DFT results

According to r2SCAN, Mg4Ta3TiN8 (No. 166) has a D(E) averaged from about 0.4 eV below to about 0.4 eV above EF of 0.270 states/eV per atom.

At the HSE06 level, rock-salt TaC shows a D(E) averaged from about 0.4 eV below to about 0.4 eV above EF of 0.249 states/eV per atom.